Computed values

## Cu3PS4 (I-42m), Si substituting for P, 1 in 4
DFT-LDA results
calculated largest eigenvalue gap in the neighborhood of the Fermi level: 0.961 eV
calculated gap between the highest occupied and lowest unoccupied levels: 0.000 eV

## orthorhombic Ba1 Cu1 La1 Te3 (Pnma), Se_Te (site 2 of 3), 4.17% Se-doped
B3PW91 results
remark: doubtful: differences from other cells or methods may come from unequal k-meshes, smearings or other settings
calculated largest eigenvalue gap in the neighborhood of the Fermi level: 1.851 eV
calculated gap between the highest occupied and lowest unoccupied levels: 1.851 eV

## orthorhombic Sb2 Se4 Sr1 (Fdd2), neutral Sb_Sr, calculated in a cell of 28 atoms
HSE06 hybrid DFT results
calculated largest eigenvalue gap in the neighborhood of the Fermi level: 1.114 eV
calculated gap between the highest occupied and lowest unoccupied levels: 0.000 eV

## monoclinic ordered Mg0.375Cd0.625Te (Pm), neutral V_Mg (site 3 of 3), calculated in a cell of 32 atoms
HSE06 hybrid DFT results
calculated largest eigenvalue gap in the neighborhood of the Fermi level: 1.153 eV
calculated gap between the highest occupied and lowest unoccupied levels: 0.422 eV
net spin magnetic moment per cell: 2 μB
highest spin moment of any atom: 0.400 μB

## orthorhombic Ag1 F5 Mg2 (Cmcm), Br_F (site 3 of 3), substituted fraction x = 1/30
HSE06 hybrid DFT results
calculated largest eigenvalue gap in the neighborhood of the Fermi level: 3.874 eV
calculated gap between the highest occupied and lowest unoccupied levels: 3.874 eV

## trigonal Br6 Ca1 Cs1 Sb1 (P312), As_Sb, 25% As-doped
HSE06 hybrid DFT results
calculated largest eigenvalue gap in the neighborhood of the Fermi level: 3.823 eV
calculated gap between the highest occupied and lowest unoccupied levels: 3.823 eV

## tetragonal ordered Sn0.5Ge0.5O2 (I41md), Sb_Ge, 25% Sb-doped
DFT (PBEsol) results
calculated largest eigenvalue gap in the neighborhood of the Fermi level: 0.345 eV
calculated gap between the highest occupied and lowest unoccupied levels: 0.000 eV

## Sr5Cu2O8 (I4/mmm), neutral Cu interstitial, 45-atom cell
PBE0 results
calculated largest eigenvalue gap in the neighborhood of the Fermi level: 2.099 eV
calculated gap between the highest occupied and lowest unoccupied levels: 2.099 eV
net spin magnetic moment per cell: 1 μB
highest spin moment of any atom: 0.653 μB